Calculated properties

YAgSTe (space group Pmm2, no. 25) (on the lattice of ScAgSTe) was studied in r²SCAN, where its mean distance to the nearest neighbour equals 2.619 Å and its mean distance from the Y site to its 2 nearest neighbours equals 2.538 Å.

LaCrSi$_{2}$O$_{7}$ (space group Cmme, no. 67) was studied in PBE+U, where its net magnetic moment equals 0.27 μB/atom.

tungsten disulfide (space group P6$_{3}$/mmc, no. 194) (+1.2% biaxial strain in the (0001) plane) was studied in r²SCAN, where its calculated band gap equals 0.96 eV. Measurements on unstrained WS2 (layer-type, P63/mmc) find a band gap of 1.35 eV.

InGaTe2 (space group P-3m1) was studied in PET-OMat-S+D3(BJ) (machine-learned potential) (remark: without LO-TO splitting), where its highest zone-center phonon frequency equals 240 cm-1.

Within PBE, hafnium silicate (space group I-4m2, no. 119) is found to have a mean electronic relative permittivity of 3.785, a long-wavelength refractive index (mean over directions) of 1.946 and a birefringence (extraordinary less ordinary index) of 0.038. When HfSiO4 (phase not stated) is measured, the electronic permittivity is 3.8.

Within PBE, a sheet of VS2 (+1.5% uniaxial strain along a shortest lattice vector) is found to have an electron affinity of 5.81 eV.

Al2TaNbO8 (space group C2) was studied in r²SCAN, where its hole mass (harmonic mean over directions) equals 1.053 m_e.

In$_{3}$Ga$_{3}$Al$_{2}$N$_{8}$ (space group Cm, no. 8) (+1.5% biaxial strain in the (100) plane) was studied in PBE, where its mean electron effective mass equals 0.11 m_e.

Ag$_{4}$CuNiSn$_{2}$ (space group Pm, no. 6) (-3.6% biaxial strain in the (001) plane, other dimensions held) was studied in PBE, where its calculated band gap equals 0.00 eV.

RuV4TaO12 (space group Cmmm) was studied in PET-OMat-S (machine-learned potential), where its bulk modulus equals 202 GPa.

NbCoAl (space group Amm2, no. 38) (+1% uniaxial strain along [010]) was studied in PET-OMat-S (machine-learned potential), where its volume equals 14.3 Å³/atom.

HfRhGe (space group P-62m, no. 189) (+1.5% biaxial strain in the (10-10) plane) was studied in PBEsol, where its density of states within about 0.2 eV of the Fermi level equals 0.632 states/eV per atom, its energy relative to the unstrained cell equals 6.416 meV/atom and its mean in-plane stress, positive in tension equals 4.327 GPa.